We ran r2SCAN on HSE06 geometries on Tc on the Ti site in rutile titanium dioxide (P42/mnm) (charge +2, spin 1/2, about C2 symmetry, nucleus: Ti with 6 O at 1.93 to 2.07 Å, 3.63 Å from the atom with the most spin, mean of 4 alike) and found that its net spin on the atom (in its Voronoi cell) is 0.009 electrons. We ran hybrid DFT (HSE06) on Ta on the Si site in 4H-silicon carbide (P63mc) (4H polytype, charge 0, spin 1/2, on the quasi-cubic site of Si, about C1 symmetry, nucleus: Si with 4 C at 1.87 to 1.90 Å, 3.21 Å from the atom with the most spin) (remark: not fully relaxed) and found that its net spin on the atom (in its Voronoi cell) is 0.024 electrons, its net s spin on the atom (in its PAW sphere) is 0.007 electrons, its net p spin on the atom (in its PAW sphere) is 0.007 electrons and its net d spin on the atom (in its PAW sphere) is 0.002 electrons. When Al on C's site next to S on C's site in C (Fd-3m) (charge 0, spin 1/2, about Cs symmetry, nucleus: C with 4 C at 1.52 to 1.57 Å, 2.48 Å from the atom with the most spin, mean of 2 alike) is calculated with r2SCAN on HSE06 geometries, the net spin on the atom (in its Voronoi cell) is 0.012 electrons. We ran r2SCAN on HSE06 geometries on Cu on La's site in hexagonal La2O3 (P-3m1) (charge +2, spin 1, about C1 symmetry, nucleus: La with 7 O at 2.33 to 2.78 Å, 2.78 Å from the atom with the most spin, mean of 2 alike) (remark: a lower, rearranged state exists) and found that its net spin on the atom (in its Voronoi cell) is -0.005 electrons. We ran DD-PBE0 on HSE06 geometries on the vacancy–Se complex (Vac_{Ga}–Se_{As}) in cubic gallium arsenide (charge -1, spin 1/2, about Cs symmetry, nucleus: Ga with 4 As at 2.43 to 2.48 Å, 2.43 Å from the atom with the most spin, mean of 2 alike) (remark: probably depends on the cell's size) and found that its net spin on the atom (in its Voronoi cell) is 0.009 electrons. We ran DD-PBE0 on HSE06 geometries on the O–W complex (O_{i}–W_{Hf}) in ordered Hf0.5Zr0.5O2 (Pc) (polar orthorhombic phase, Hf and Zr in alternate (001) planes, charge -2, spin 1, about C1 symmetry, nucleus: W with 7 O at 1.98 to 2.28 Å, part of the defect and with the most spin) and found that its net spin on the atom (in its Voronoi cell) is 1.517 electrons. We ran DD-PBE0 on HSE06 geometries on the H–Ag complex (H_{i}–Ag_{Si}) in diamond cubic silicon (Fd-3m) (charge 0, spin 1, about C3v symmetry, nucleus: Si with 4 Si at 2.33 to 2.36 Å, 2.33 Å from the atom with the most spin, mean of 6 alike) (remark: not fully relaxed) and found that its net spin on the atom (in its Voronoi cell) is 0.032 electrons. When the Zr–Ta complex (Zr_{Hf}–Ta_{Hf}) in orthorhombic hafnium oxide (Pca21) (charge 0, spin 1/2, about C1 symmetry, nucleus: Ta with 7 O at 2.02 to 2.26 Å, part of the defect and with the most spin) is calculated with DD-PBE0 on HSE06 geometries (remark: the electron may be partly the host's own), the net spin on the atom (in its Voronoi cell) is 0.692 electrons. When the Sn–Li complex (Sn_{Ga}–Li_{Ga}) in β-gallium oxide (charge +1, spin 1, on the Ga site with 4 O at a mean 1.84 Å and the Ga site with 6 O at a mean 2.00 Å, about Cs symmetry, nucleus: Ga with 4 O at 1.82 to 1.86 Å, 3.31 Å from the atom with the most spin, mean of 2 alike) is calculated with PBEsol on HSE06 geometries, the net spin on the atom (in its Voronoi cell) is -0.001 electrons. When Ti on Zr's site next to Y on Zr's site in monoclinic ZrO2 (P21/c) (charge 0, spin 1/2, about C1 symmetry, nucleus: Ti with 6 O at 1.85 to 2.14 Å, part of the defect, 2.85 Å from the atom with the most spin) is calculated with PBEsol on HSE06 geometries (remark: a lower, rearranged state exists), the net spin on the atom (in its Voronoi cell) is -0.014 electrons. When Ag on the Ti site in tetragonal strontium titanate (charge 0, spin 1/2, about C1 symmetry, nucleus: Ti with 6 O at 1.87 to 2.05 Å, 3.96 Å from the atom with the most spin, mean of 2 alike) is calculated with r2SCAN on HSE06 geometries (remark: this charge is never the stable one; some of the distortion may be the host's own), the net spin on the atom (in its Voronoi cell) is 0.023 electrons. We ran hybrid DFT (HSE06) on the Si–Hf complex (Si_{N}–Hf_{Si}) in β-silicon nitride (charge 0, spin 1/2, on the N site with 3 Si at a mean 1.74 Å, about C1 symmetry, nucleus: Si with 4 N at 1.71 to 1.76 Å, 3.49 Å from the atom with the most spin) and found that its net spin on the atom (in its Voronoi cell) is 0.003 electrons, its net s spin on the atom (in its PAW sphere) is 0.001 electrons, its net p spin on the atom (in its PAW sphere) is 0.001 electrons and its net d spin on the atom (in its PAW sphere) is 0.001 electrons. We ran DD-PBE0 on HSE06 geometries on Ti on Hf's site next to a vacancy of Si in HfSiO4 (I41/amd) (charge -1, spin 1/2, about C2v symmetry, nucleus: Hf with 8 O at 2.12 to 2.18 Å, 2.14 Å from the atom with the most spin) and found that its net spin on the atom (in its Voronoi cell) is -0.014 electrons. We ran hybrid DFT (HSE06) on the Mn–Ca complex (Mn_{Ga}–Ca_{Ga}) in wurtzite gallium nitride (charge +1, spin 1, about Cs symmetry, nucleus: Mn with 4 N at 1.73 to 1.83 Å, part of the defect and with the most spin) and found that its net spin on the atom (in its Voronoi cell) is 2.151 electrons, its net s spin on the atom (in its PAW sphere) is 0.015 electrons, its net p spin on the atom (in its PAW sphere) is -0.005 electrons and its net d spin on the atom (in its PAW sphere) is 2.114 electrons. We ran r2SCAN on HSE06 geometries on the Zn–C complex (Zn_{Al}–C_{Al}) in alpha-alumina (R-3c) (charge +2, spin 1, about C1 symmetry, nucleus: Zn with 5 O at 1.92 to 2.12 Å, part of the defect, 1.96 Å from the atom with the most spin) and found that its net spin on the atom (in its Voronoi cell) is 0.046 electrons. We ran hybrid DFT (HSE06) on F on O's site next to Si on Ge's site in alpha-quartz GeO2 (P3121) (charge 0, spin 1/2, about C1 symmetry, nucleus: Si with 1 F at 1.60 Å and 3 O at 1.60 to 1.62 Å, part of the defect, 3.58 Å from the atom with the most spin) (remark: this charge is never the stable one) and found that its net spin on the atom (in its Voronoi cell) is 0.001 electrons.